According to DFT (LDA), Y6WS12 (#148) (-2.4% biaxial strain in the (0001) plane) has a calculated band gap of 0.52 eV.
At the DFT-HSE06 level, FeIr8 (#139) (+3% biaxial strain in the (001) plane) shows a calculated band gap of 0.00 eV.
According to QSGW, InPbIO6 (#149) has a calculated band gap of 4.53 eV.
At the evGW0@r²SCAN level, GaBAs2 (#115) shows a calculated band gap of 1.27 eV.
According to PBE0-1/3, Ba2PbTe3 (#164) (-1% biaxial strain in the (0001) plane) has a calculated band gap of 3.39 eV.
At the r²SCAN+D3(BJ) level, PNO2F6 (C2/m) (at 1 GPa) shows a calculated band gap of 4.06 eV.
At the v2-sregTM level, Hf2S3Te (#156) shows a calculated band gap of 0.00 eV.
According to DFT-HSE06, NaZnBi (#129) has a calculated band gap of 0.00 eV.
According to r²SCAN+SOC, CrPd3 (I4/mmm) (at 10 GPa) has a calculated band gap of 0.00 eV.
At the DFT-HSE06 level, La8P4Se2S (C2/m) (-2.4% uniaxial strain along [010]) shows a calculated band gap of 0.00 eV.
According to DFT-r2SCAN, CaSe (P63/mmc) has a calculated band gap of 2.70 eV. Measurements on CaSe (phase not stated) find a band gap of 3.85 eV (2 K, indirect, X-Γ).
According to DFT (LDA), Mo2STe3 (#156) (+3% biaxial strain in the (0001) plane) has a calculated band gap of 0.00 eV.
At the DFT (LDA) level, YAuO2 (#194) shows a calculated band gap of 2.58 eV.
According to DFT-HSE06, MgCdPd4Ga2 (#123) has a calculated band gap of 0.00 eV.
According to DFT-PBEsol, MoMn3Te4 (P-43m) (remark: doubtful) has a calculated band gap of 0.00 eV.
At the DFT-HSE06 level, CoPd2PtTe6 (#148) (at 0.5 GPa) shows a calculated band gap of 0.00 eV.